r2SCAN on HSE06 geometries predicts that Ca on Al's site next to Ge on Al's site in alpha-Al2O3 [R-3c] (charge +1, spin 1/2, about C1 symmetry, nucleus: O with 4 Al at 1.84 to 1.98 Å, 2.8 Å from the atom with the most spin) has a nuclear quadrupole coupling constant of ¹⁷O of 1.99 MHz and an integrated spin magnetization in the atom's Voronoi volume of 0.030 electrons.
r2SCAN on HSE06 geometries predicts that a complex of an indium substitutional on hafnium and an interstitial copper atom in monoclinic hafnia [#14] (charge -1, spin 1/2, about C1 symmetry, nucleus: O with 4 Hf at 2.09 to 2.30 Å and 1 Cu at 2.27 Å, 2.27 Å from the atom with the most spin) (remark: this charge is never the stable one) has a nuclear quadrupole coupling constant of ¹⁷O of 1.11 MHz and an integrated spin magnetization in the atom's Voronoi volume of 0.073 electrons.
r2SCAN on HSE06 geometries predicts that a complex of a gallium substitutional on hafnium and a lanthanum substitutional on zirconium in HZO (HfZrO4) [#7] (polar orthorhombic phase, Hf and Zr in alternate (001) planes, charge -1, spin 1/2, about C1 symmetry, nucleus: O with 2 Zr at 2.04 to 2.17 Å and 1 Hf at 2.13 Å, 2.58 Å from the atom with the most spin) (remark: this charge is never the stable one) has a nuclear quadrupole coupling constant of ¹⁷O of 0.92 MHz and an integrated spin magnetization in the atom's Voronoi volume of 0.052 electrons.